Q: What does DFT-r2SCAN give for an O atom (bonded to 1 In and 3 Zn; 2.88 Å from the defect) at an O vacancy holding one H (charge -1; as H on metal; the missing O was bonded to 1 Ga and 2 Zn; nearest metals Zn at 1.9 Å, Ga at 2.0 Å, Zn at 2.1 Å, Ga at 2.6 Å and Zn at 2.9 Å) in amorphous InGaZnO4 (remark: not checked against measurements; a learned potential made the glass; metals trap two of the electrons, and in HSE06 such forms are almost never as stable as charge +1; includes a lasting rearrangement of the glass; without the cell's charged background, about 0.2 eV higher per unit of positive charge; with the core hole its sign may differ)?
A: The initial-state contribution to the O 1s binding energy shift from the average over O atoms in the defect-free film is 0.60 eV and the O 1s binding energy shift without final-state effects, relative to the same atom in the absence of the defect is 0.28 eV.